First-principles data

Task: estimate the HSE06+D3(BJ)//r²SCAN+rVV10 result for Ir_6 on the (101) surface of α-cristobalite SiO2 bearing 4.9 Cl atoms per nm² (lowest-energy structure found, unreacted with the surface) (remark: the same calculation in r2SCAN+rVV10 missed its lab check; includes a change of depth between the clusters; rests on an intact structure that is metastable against reacting with the surface; the program warned about an electronic state).
Answer: energy to split into adsorbed clusters of 4 and 2 atoms 4.32 eV